* otherwise H-passivated (111) surface of Si, band of the scissor of PH2 bonded to Si (one mode per cell) at the reacting site after the step PH3(g) → PH2* + H* (at two neighbouring top atoms (bare Si and bare Si)), in-plane cell area of 1.2 nm²: GGA-PBEsol (remark: the product may have lower forms) harmonic frequency ω 1021 cm-1
* amorphous SiO2 with a surface OH density of 4.1 nm⁻², band of the symmetric C-H stretch of CH3 bonded to C (3 modes per cell) at the reacting site before the step O-H* + O-Hf(NEtMe)3* → (O)2Hf(NEtMe)2* + HNEtMe (earlier: Hf(NEtMe)4 binds at O-H and loses NEtMe as HNEtMe), in-plane cell area of 1.5 nm²: rev-vdW-DF2 (remark: such values missed their lab check in r2SCAN+rVV10; one small patch, and a learned potential made the glass) ω_harm (intensity-weighted mean) 2928 cm-1